DFT results

With HSE06 ΔSCF on r2SCAN geometries, we obtain for a vacant oxygen site in monoclinic ZrO₂ in P2₁/c (charge +2, on the O site with 3 Zr at 2.05 to 2.16 Å, atom: Zr with 6 O at 2.04 to 2.22 Å, 2.3 Å from the defect) (remark: such values missed their lab check, which had only other elements) a ΔEB(Zr 3d) relative to the perfect crystal of 0.52 eV.

With PBEsol ΔSCF on r2SCAN geometries, we obtain for a vacant zirconium site in ordered Hf₀.₅Zr₀.₅O₂ in Pc (polar orthorhombic phase, Hf and Zr in alternate (001) planes, charge -4, atom: Zr with 7 O at 1.92 to 2.31 Å, 3.7 Å from the defect) (remark: such values missed their lab check, which had only other elements) a ΔEB(Zr 3d) relative to the perfect crystal of -0.82 eV.

With r2SCAN ΔSCF on HSE06 geometries, we obtain for a Zr atom (bonded to 6 O at 2.08 to 2.56 Å; 1.7 Å from the defect's centre; 6.3 Å into the orthorhombic Hf0.5Zr0.5O2 from the interface) at an O vacancy (charge -2; 5.7 Å into the orthorhombic Hf0.5Zr0.5O2 from the interface) in a stack of orthorhombic Hf₀.₅Zr₀.₅O₂(100)/amorphous SiO₂ stack (remark: atoms' shifts narrowly missed their lab check; one small model of the interface; the alloy is an ordered stand-in) a core-level Zr 3d binding-energy shift (relative to the mean line inside the orthorhombic Hf0.5Zr0.5O2 without the defect) of -2.31 eV.

Calculations on a Zr atom (bonded to 8 O at 2.06 to 2.57 Å; 2.3 Å into the amorphous ZrO2 from the interface) in a stack of ZrO₂ on Al₂O₃ (both amorphous) with PBEsol ΔSCF on HSE06 geometries (remark: atoms' shifts narrowly missed their lab check; one small model of the interface) yield a Zr 3d binding energy shift relative to the average inside the amorphous ZrO₂ of 0.34 eV, a Zr 3d XPS shift (initial-state part, referenced to the average peak position inside the amorphous ZrO₂ film) of 0.36 eV and a final-state part of the Zr 3d CLS (vs. a-ZrO₂ interior mean) of -0.02 eV.